A surface Si atom (bonded to 3 Si, and to S of the adsorbate; 0.5 Å below the adsorbate-free surface's top heavy atom) beside intact adsorbed BuSH on adsorbate-free Si(100) with buckled Si-Si dimers in a p(2×2) arrangement (coverage 0.85 per nm²) was studied in r2SCAN+rVV10, where its smallest bonded Si–Si distance equals 2.36 Å, its longest Si–Si bond length equals 2.42 Å and its length of the Si-S bond to the adsorbed species equals 2.32 Å.